Simulation summary

| crystal | symmetry | system | functional | result |
|---|---|---|---|---|
| WN(101̄0) surface | P6₃mc | 10.0 Å film | DFT-LDA | film thickness (nucleus to nucleus) 8.596 Å |
| orthorhombic BaH₂(001) surface | - | 3.9 Å film | DFT (PBEsol) | film thickness (nucleus to nucleus) 2.322 Å; closest atom–atom distance 2.560 Å |